First-principles data

At the transition-state theory on HSE06-D3(BJ)//r²SCAN+rVV10 level, the reaction O-H* + HfCp2Me2 → O-Hf(C5H5)2Me* + CH4 (HfCp2Me2 = bis(cyclopentadienyl)dimethylhafnium) at a full inhibitor layer of (dimethylamino)trimethylsilane (bound by SiMe3(NMe2) + H* → SiC3H9* + C2H7N; 2.8 per nm²), less one molecule per cell, on a-SiO2 (4.1 OH/nm²) (A = 1.45 nm², P = 10 Pa) (remark: not checked against measurements; one patch of a glass that a learned potential made; the slab has a lower form; with estimated vibrations) shows a log10 of the net turnover frequency in s⁻¹ at 150 °C, neglecting competing reactions of -6.0, a log10 of the net turnover frequency in s⁻¹ at 250 °C, neglecting competing reactions of -5.3 and a log10 of the net turnover frequency in s⁻¹ at 350 °C, neglecting competing reactions of -4.8. According to transition-state theory on r²SCAN+rVV10, the reaction O-H* + MoO2Cl2 → O-MoO2Cl* + HCl at a full inhibitor layer of butanethiol (bound by BuSH + OH* → C4H9S* + H2O; 2.7 per nm²), less one molecule per cell, on amorphous TiO2 with 4.1 OH per nm² (1.46 nm² cell, gas at 10 Pa) (remark: not checked against measurements; one patch of a glass that a learned potential made; with estimated vibrations) has a log10 of the net turnover frequency in s⁻¹ at 250 °C, neglecting competing reactions of 1.9, a log10 of the net turnover frequency in s⁻¹ at 400 °C, neglecting competing reactions of 2.0 and a log10 of the net turnover frequency in s⁻¹ at 550 °C, neglecting competing reactions of 1.5. At the transition-state theory on ωB97M-V//r²SCAN+rVV10 level, the reaction [C5H7O2]* + Ru(chd)(CO)3 → [C5H7O2]Ru(chd)(CO)2* + CO (Ru(chd)(CO)3 = tricarbonyl(1,3-cyclohexadiene)ruthenium) at a full inhibitor layer of acetylacetone (enol) (bound by Hacac + NH2* → C5H7O2* + NH3; 3.4 per nm²) on amorphous Si3N4 with 4.3×10¹⁴ cm⁻² NH2 and 4.3×10¹⁴ cm⁻² NH (A = 1.16 nm², P = 10 Pa) (remark: not checked against measurements; its edge-sharing tetrahedra may be unusually reactive; no saddle was found; one patch of a glass that a learned potential made; the products lie above the transition state; the slab has a lower form; with estimated vibrations) shows a log10 of the net turnover frequency in s⁻¹ at 150 °C, neglecting competing reactions of -7.1, a log10 of the net turnover frequency in s⁻¹ at 250 °C, neglecting competing reactions of -5.8 and a log10 of the net turnover frequency in s⁻¹ at 350 °C, neglecting competing reactions of -4.9. According to transition-state theory on HSE06-D3(BJ)//r²SCAN+rVV10, the reaction MoO2Cl2 → MoO2Cl* + Cl* at a full inhibitor layer of ethanol (bound by EtOH + OH* → C2H5O* + H2O; 5.9 per nm²) on a-HfO2 (6.7 OH/nm²) (A = 1.19 nm², P = 10 Pa) (remark: not checked against measurements; one patch of a glass that a learned potential made; the product can fall back, so it assumes a further step that takes 1 s; with estimated vibrations) has a log10 of the net turnover frequency in s⁻¹ at 250 °C, neglecting competing reactions of -16.9, a log10 of the net turnover frequency in s⁻¹ at 400 °C, neglecting competing reactions of -16.2 and a log10 of the net turnover frequency in s⁻¹ at 550 °C, neglecting competing reactions of -15.8. At the transition-state theory on optB88-vdW//r²SCAN+rVV10 level, the reaction Hf(NO3)4 → HfN4O12* (with its ring open) at a full inhibitor layer of acetic acid (bound by AcOH → C2H3O2* + ½ H2; 7.4 per nm²) on bare W(110) (1.48 nm² cell, gas at 10 Pa) (remark: not checked against measurements; a higher saddle may lie on the way; an unconfirmed saddle; its electronic state is in doubt; other bonds change too; the adsorbed precursor is ionized, so this holds only at about one per cell; the inhibitors move aside, over an unknown barrier; with estimated vibrations) shows a log10 of the net turnover frequency in s⁻¹ at 150 °C, neglecting competing reactions of 4.1, a log10 of the net turnover frequency in s⁻¹ at 250 °C, neglecting competing reactions of 4.0 and a log10 of the net turnover frequency in s⁻¹ at 350 °C, neglecting competing reactions of 3.5. At the transition-state theory on HSE06-D3(BJ)//r²SCAN+rVV10 level, the reaction HCOOH → O2CH* + H* (by O-H scission) on a-Al2O3 (7.2 OH/nm²) (A = 1.11 nm², P = 10 Pa) (remark: r2SCAN+rVV10 missed its lab check on sticking probabilities; includes a surface proton's move; one patch of a glass that a learned potential made; the product can fall back, so it assumes a further step that takes 1 s; the slab has a lower form; with estimated vibrations) shows a log10 of the net turnover frequency in s⁻¹ at 150 °C, neglecting competing reactions of 0.9, a log10 of the net turnover frequency in s⁻¹ at 250 °C, neglecting competing reactions of -0.8, a log10 of the net turnover frequency in s⁻¹ at 350 °C, neglecting competing reactions of -2.9 and a log10 of the net turnover frequency in s⁻¹ at 450 °C, neglecting competing reactions of -4.3. According to transition-state theory on rev-vdW-DF2//r²SCAN+rVV10, the reaction Hf(NMe2)4 → C8H23HfN4* + H* (by C-H scission; Hf(NMe2)4 = tetrakis(dimethylamido)hafnium) at a full inhibitor layer of butanethiol (bound by BuSH → C4H9S* + ½ H2; 5.7 per nm²), less one molecule per cell, on bare Ru(0001) (1.57 nm² cell, gas at 10 Pa) (remark: not checked against measurements; a product has no bond to the surface, and might desorb; an unconfirmed saddle; assumes that the H is carried off; with estimated vibrations) has a log10 of the net turnover frequency in s⁻¹ at 150 °C, neglecting competing reactions of -27.2, a log10 of the net turnover frequency in s⁻¹ at 250 °C, neglecting competing reactions of -23.3 and a log10 of the net turnover frequency in s⁻¹ at 350 °C, neglecting competing reactions of -20.6. According to transition-state theory on r²SCAN+rVV10, the reaction Ru(tmm)(CO)3 → Ru(tmm)(CO)2* + CO* (Ru(tmm)(CO)3 = tricarbonyl(trimethylenemethane)ruthenium) at a full inhibitor layer of butyltrihydroxysilane (bound by Si(nBu)(OH)3 → SiC4H11O3* + ½ H2; 5.6 per nm²), less one molecule per cell, on pristine TiN(100) (A = 1.78 nm², P = 10 Pa) (remark: not checked against measurements; from a constrained structure, not a true saddle; the final products' energy is unknown; with estimated vibrations) has a log10 of the net turnover frequency in s⁻¹ at 150 °C, neglecting competing reactions of -76.5, a log10 of the net turnover frequency in s⁻¹ at 250 °C, neglecting competing reactions of -62.4 and a log10 of the net turnover frequency in s⁻¹ at 350 °C, neglecting competing reactions of -52.7. According to transition-state theory on r²SCAN+rVV10, the reaction C6H6N* + H2 → aniline + H* at a full inhibitor layer of aniline (bound by aniline → C6H6N* + ½ H2; 2.6 per nm²) on clean (110) facet of Mo (A = 1.54 nm², P = 10 Pa) (remark: this method missed its lab check on layers' densities and losses; a higher saddle may lie on the way; the loss may only thin the layer) has a log10 of the net turnover frequency in s⁻¹ at 150 °C, neglecting competing reactions of -22.2, a log10 of the net turnover frequency in s⁻¹ at 250 °C, neglecting competing reactions of -16.2, a log10 of the net turnover frequency in s⁻¹ at 350 °C, neglecting competing reactions of -12.3 and a log10 of the net turnover frequency in s⁻¹ at 450 °C, neglecting competing reactions of -9.4. According to transition-state theory on optB88-vdW//r²SCAN+rVV10, the reaction [C2H4S]H* + RuO4 → [C2H4S]ORuO2(OH)* at a full inhibitor layer of ethanethiol (bound by EtSH → C2H5S* + ½ H2; 6.1 per nm²) on clean (111) facet of Cu (A = 1.48 nm², P = 10 Pa) (remark: not checked against measurements; a product has no bond to the surface, and might desorb; each molecule is taken to wait as the bound ion; other bonds change too; the adsorbed precursor is ionized, so this holds only at about one per cell; with estimated vibrations) has a log10 of the net turnover frequency in s⁻¹ at 150 °C, neglecting competing reactions of -2.2, a log10 of the net turnover frequency in s⁻¹ at 250 °C, neglecting competing reactions of -1.7 and a log10 of the net turnover frequency in s⁻¹ at 350 °C, neglecting competing reactions of -1.6.